Simulation summary

At the PBEsol on HSE06 bands + spin-orbit coupling level, 2H-WSe2 (+1% [11-20] uniaxial strain) (remark: doubtful) shows an electron mobility at 300 K (across the stress, on average) of 197.8 cm²/(V s). Measurements on unstrained WSe2 (P63/mmc) find an electron mobility of 100 cm²/(V s).
At the HISS level, VSeBr (P21/m) (pressurized to 2 GPa) shows a calculated band gap of 1.2 eV.
At the DFT (PBEsol) level, Ti4AsN2S (P-6m2) shows a resistivity at 300 K of 19 μΩ cm.
According to DFT (r2SCAN), InGaAl2P4 (Cm) (-3% equibiaxial strain in (001)) (remark: without LO-TO splitting) has a highest zone-center phonon frequency of 468 cm⁻¹.
At the SevenNet-l3i5 (machine-learned potential) level, Ca2Ag3Sn (R-3m) shows a bulk modulus of 49 GPa.
At the r²SCAN+D3(BJ) level, pyrophyllite dehydroxylate (Al2Si4O11) (+0.75% [010] uniaxial strain) shows a longest distance from Si to its first shell of neighbours of 1.635 Å and a mean transverse strain of -0.196 %.
According to MACE-MPA-0 (machine-learned potential), Sr2SeH2 (P-3m1) has a shear modulus (Hill average) of 30.60 GPa, a Young's modulus (Hill average) of 74.21 GPa, an elastic constant C11 of 78.52 GPa, an elastic constant C12 of 21.79 GPa, an elastic constant C13 of 25.96 GPa and an elastic constant C33 of 83.03 GPa.
At the DFT (r2SCAN) level, CsCaSbBr6 (P312) shows a mean electron effective mass of 1.25 electron masses.
According to SevenNet-0 (machine-learned potential), Hf2V3Co (R-3m) (+1% [11-20] uniaxial strain) has an energy relative to the unstrained cell of 0.320 meV/atom and a uniaxial stress, positive in tension of 0.639 GPa.
At the HSE12s level, Fe4CoNi (P2/m) (remark: doubtful) shows a volume of 13 Å³ per atom.
At the DFT (r2SCAN) level, MgCd2WN4 (I-42m) (remark: doubtful: two programs disagree under PBEsol) shows a hole mass (harmonic mean over directions) of 2.409 m_e.
According to DFT (LDA), Li2CdGeSe2Te2 (Fmm2) (+1% equibiaxial strain in (010)) has an energy relative to the unstrained cell of 0.924 meV/atom and a mean in-plane stress, positive in tension of 0.623 GPa.